DFT results

At the B3LYP-D4/C-PCM with no outer waters level, [InF6]³⁻ in aqueous solution (octahedral, singlet) shows an internuclear distance of the In–F bond of 2.123 angstrom.